First-principles data

1. Fe2Pt3Ni2 [Cm], (010)-plane biaxial strain: -3%: rMS-RPBEl N(E) within ~0.2 eV of E_F 0.839 states/eV per atom, spin polarization P close to the Fermi level -47.31 %, largest on-site spin moment 3.021 μB
2. RuFe3Al4 [P4/mmm]: vdW-DF2 N(E) within ~0.2 eV of E_F 1.101 states/eV per atom, spin polarization P close to the Fermi level -57.30 %, largest on-site spin moment 0.716 μB
3. NbRu2Al6 [Fmmm]: r2SCAN meta-GGA N(E) within ~0.2 eV of E_F 0.378 states/eV per atom, spin polarization P close to the Fermi level -1.62 %, largest on-site spin moment 1.147 μB
4. MgIrRhAl [F-43m], +1% biaxial strain in the (001) plane: optB88-vdW N(E) within ~0.2 eV of E_F 0.276 states/eV per atom, avg. Fermi velocity v_F 9.073 10⁵ m/s, energy difference ΔE with respect to the unstrained lattice 2.724 meV atom⁻¹, average of the two in-plane principal stresses (tension taken as positive) 2.996 GPa